{"compound": "NiPtGeSi", "space_group": "Pm, no. 6", "method": "DFT-PBEsol", "remark": "doubtful: it includes the strain energy of another functional's geometry", "E_form [eV atom⁻¹]": -0.52}
{"compound": "Cs6OBr3Cl", "space_group": "R-3c, no. 167", "method": "DFT-PBE", "remark": "doubtful: it includes the strain energy of another functional's geometry", "E_form [eV atom⁻¹]": -1.64}
{"compound": "AgInTe2 chalcopyrite", "method": "AM05", "remark": "doubtful: it includes the strain energy of another functional's geometry", "E_form [eV atom⁻¹]": -0.23, "expt.": "formation enthalpy -123 kJ/mol, or -0.3187 eV/atom"}
{"compound": "chalcopyrite AgGaSe2", "space_group": "I-42d, no. 122", "method": "PET-MAD-S 1.6 (machine-learned potential)", "E_form [eV atom⁻¹]": -0.54, "expt.": "formation enthalpy -239.4 kJ/mol (298 K, EMF)"}
{"compound": "cuprite Cu2O", "method": "vdW-DF-cx", "remark": "doubtful: it includes the strain energy of another functional's geometry", "E_form [eV atom⁻¹]": -0.44, "expt.": "formation enthalpy -168.6 kJ/mol, or -0.5825 eV/atom (cubic)"}
{"compound": "K2NaAu3Sb2", "space_group": "R-3m, no. 166", "method": "r²SCAN+D4", "remark": "doubtful: it includes the strain energy of another functional's geometry", "E_form [eV atom⁻¹]": -0.42}
{"compound": "orthorhombic ZnGeN2", "space_group": "Pna21", "method": "DFT-PBE", "remark": "doubtful: it includes the strain energy of another functional's geometry", "E_form [eV atom⁻¹]": -0.20}
{"compound": "MoSeTe", "space_group": "Pm, no. 6", "method": "PBE+D3(BJ)", "E_form [eV atom⁻¹]": -0.47}